Calculated properties

## ordered MgTe0.75Se0.25 (space group P-4m2, #115)
Boltzmann equation in r2SCAN+rVV10 results
r2SCAN BTE coherent share of κ_lat at 300 K: 0.70 %
lattice thermal conductivity anisotropy ratio κ_max/κ_min at 300 K (BTE, r2SCAN): 1.26
lattice thermal conductivity along the least conductive direction at 300 K (BTE, r2SCAN): 8.45 W m⁻¹ K⁻¹
mean fractional phonon linewidth at T = 300 K from r²SCAN Boltzmann transport calculations: 0.78 %
average κL at 300 K (BTE, r2SCAN): 9.93 W m⁻¹ K⁻¹
r²SCAN+rVV10 κl,avg at T = 300 K and grain size d = 20 nm: 2.36 W m⁻¹ K⁻¹

## NdRh2Al10 (space group Cmcm, #63)
r²SCAN results
spectral width of the hyperbolic region: 0.00 eV
CIELAB chroma C*ab: 1
CIELAB lightness: 82
CIELAB a*: 0.00
b* value: 1
minimum ħω_p over polarizations: 2.48 eV

## Sr2FePdO6 (space group R-3)
r2SCAN+U results
mass density: 5.98 g/cc
decomposition energy ΔEd (compound minus competing phases): 39 meV/atom
total DOS at the Fermi energy: 0.80 per eV per atom

## Ga2Se5 (space group C2/m, #12)
HSE results
assured hole DOS mass mdh calculated with the HSE06 hybrid functional: 1.40 m0
mean intralayer hole effective mass with the HSE06 hybrid functional: 0.398 m0

## Ba2CaUO6 (space group P21/c, #14), temperature: 300
GGA-PBEsol results
κL in the highest-conductivity direction (BTE, PBEsol, 300 K): 1.74 W m⁻¹ K⁻¹
directionally averaged isotopically pure lattice thermal conductivity κ_lat at 300 K from the Boltzmann transport equation with the PBEsol functional: 1.65 W m⁻¹ K⁻¹
proportion of heat-carrying phonon scattering caused by 4-phonon interactions at 300 K (Peierls-Boltzmann equation, DFT-PBEsol): 17.7 %
mean free path at which the normalised cumulative κph reaches 0.5 at 300 K in PBEsol BTE calculations: 17.2 nm
κ_lat (a axis, 300 K, PBEsol BTE): 1.74 W m⁻¹ K⁻¹
lattice thermal conductivity along the b axis at 300 K from the Boltzmann transport equation with PBEsol: 1.60 W m⁻¹ K⁻¹

## Th2SeI2 (space group R-3m, #166)
r2SCAN+D4 results
net magnetization: 0.0 μ_B/atom

## Sc2GeTe4 (space group R-3m, #166), temperature: 300
Boltzmann equation in r2SCAN+rVV10 results
average κL at 300 K (BTE, r2SCAN): 1.96 W m⁻¹ K⁻¹
lattice thermal conductivity along the least conductive direction at 300 K (BTE, r2SCAN): 0.75 W m⁻¹ K⁻¹
lattice thermal conductivity anisotropy ratio κ_max/κ_min at 300 K (BTE, r2SCAN): 3.39
mean fractional phonon linewidth at T = 300 K from r²SCAN Boltzmann transport calculations: 2.70 %
r2SCAN BTE coherent share of κ_lat at 300 K: 7.00 %

## YPd2In (space group Fm-3m)
r²SCAN results
mass density: 8.95 g/cc
decomposition energy ΔEd (compound minus competing phases): 7 meV/atom
total DOS at the Fermi energy: 0.48 per eV per atom